Task: estimate the SG4 result for C12H4N2Te2 [P-1] (remark: doubtful).
Answer: hole effective mass (harmonic mean over directions) 3.159 m₀

Task: estimate the DFT-r2SCAN result for zinc silicate-V [Imma] ((100)-plane biaxial strain: -3.6%).
Answer: hole effective mass (harmonic mean over directions) 1.206 m₀, energy difference ΔE with respect to the unstrained lattice 27.71 meV atom⁻¹ and mean in-plane stress (negative in compression) -12.72 GPa

Q: What does DFT-r2SCAN give for Sr6MoW3O18 [R3] (remark: doubtful)?
A: The hole effective mass (harmonic mean over directions) is 6.404 m₀.

Task: estimate the r2SCAN+D4 result for C9H3Cl2NO2S [C2/c] (at 1.5 GPa) (remark: doubtful).
Answer: hole effective mass (harmonic mean over directions) 4.378 m₀

Q: What does DFT-r2SCAN give for cubic GeHfO3 [Pm-3m] (pressure: 9 GPa) (remark: doubtful)?
A: The hole effective mass (harmonic mean over directions) is 1.613 m₀.

Q: What does DFT-PBEsol give for orthorhombic NbO8TaY2 [Pnc2] (pressure: 12 GPa) (remark: doubtful)?
A: The hole effective mass (harmonic mean over directions) is 3.509 m₀.

Q: What does DFT (LDA) give for hexagonal LaYO3 (lanthanum yttrium oxide) [P-6m2] ((0001)-plane biaxial strain: -0.8%)?
A: The hole effective mass (harmonic mean over directions) is 1.517 m₀, the energy difference ΔE with respect to the unstrained lattice is 1.873 meV atom⁻¹ and the mean in-plane stress (negative in compression) is -1.747 GPa.

Task: estimate the DFT (LDA) result for rhombohedral AuCa2ClO2 [R-3m] (biaxially strained by +2% in the (0001) plane, cell otherwise fixed) (remark: doubtful).
Answer: hole effective mass (harmonic mean over directions) 6.521 m₀

Q: What does TM give for orthorhombic MgP2 [Cmce]?
A: The hole effective mass (harmonic mean over directions) is 0.917 m₀.

Task: estimate the DFT-PBEsol result for tetragonal KLaO6SnZr [I-4] ((110)-plane biaxial strain: +2%).
Answer: hole effective mass (harmonic mean over directions) 1.639 m₀, energy difference ΔE with respect to the unstrained lattice 10.30 meV atom⁻¹ and mean in-plane stress (negative in compression) 6.143 GPa

Task: estimate the DFT-r2SCAN result for monoclinic Cd2HgMg3Te6 [Cm] (uniaxial ε_[100] = +3%, ε⊥ = 0).
Answer: hole effective mass (harmonic mean over directions) 0.342 m₀, energy difference ΔE with respect to the unstrained lattice 5.491 meV atom⁻¹ and uniaxial stress (tension positive) 1.732 GPa

Task: estimate the DFT-PBEsol result for monoclinic InKP2S7 [C2] (pressure: 0.5 GPa).
Answer: hole effective mass (harmonic mean over directions) 1.046 m₀